Calculated properties

AgAlScSn [Pmmm, orthorhombic] / LDA / minimum optical phonon frequency ω_min at the Γ point (imaginary modes negative) 72.20 cm⁻¹
Mo2N4TiV [P3m1, trigonal] / optPBE-vdW / density of states within about 0.2 eV of the Fermi energy 0.487 states/eV per atom